Calculated properties

Compound  Symmetry  System  Functional  Result  expt.
Ag$_{6}$NaPd  Fm$\bar{3}$m  wavelength: 633, thickness: 10  r2SCAN, from the optical spectrum  intraband plasma frequency 6.08 eV  -
S$_{2}$TaTl  P6$_{3}$/mmc  -  r2SCAN, from the optical spectrum  intraband plasma frequency 4.25 eV  -
KTa2O5  Cmmm  -  r2SCAN+rVV10, from the optical spectrum  intraband plasma frequency 3.88 eV  -
alpha-mercuric iodide  -  -  r2SCAN+D4  net magnetization 0.00 μB per atom  -
AcAg  Pm$\bar{3}$m  -  r²SCAN  formation energy per atom -0.27 eV per atom  -
Br$_{9}$OP  P6$_{3}$  -  r2SCAN+D4  calculated Kane energy at the minimum direct band gap 0.00 eV  -
LiNSr  P4$_{2}$/mmc  -  r²SCAN  formation energy per atom -0.61 eV per atom  -
Br$_{2}$Cl$_{2}$Te  I$\bar{4}$2m  -  r2SCAN+rVV10  net magnetization 0.00 μB per atom  -
NSiTi$_{2}$  P6$_{3}$/mmc  -  r²SCAN  r2SCAN square-wire resistivity ρ (w = 8 nm, T = 300 K) 17.5 μΩ·cm  -
KLiHgS2  P3m1  -  r²SCAN  formation energy per atom -1.00 eV per atom  -
LuCl$_{3}$ (lutetium chloride)  C2/m  -  rev-vdW-DF2  mass density 4.08 g/cm³; ΔE vs. competing phases -1051 meV/atom  density = 4 g/cm³
F$_{2}$I$_{4}$Ir  I4/mmm  -  rev-vdW-DF2  net magnetization 0.00 μB per atom  -